Compound	Space group	System	Theory	Surface energy [J m⁻²]
(101) Nb3Si surface	I-4	-	r²SCAN	2.47
(113) Sc2NiIn8 surface	P4/mmm	without spin polarization	r²SCAN	0.65
(01-3) La4Ce7O20 surface	P-1	-	r²SCAN	0.77
tetragonal Na3PS4	P-421c	(101) surface	r²SCAN	0.29